DFT results

Calculations on ordered In0.5Al0.5GaO3 (space group R3, no. 146) with DFT (LDA) (remark: doubtful: it includes the strain energy of another functional's geometry) yield a formation enthalpy of -2.33 eV atom⁻¹.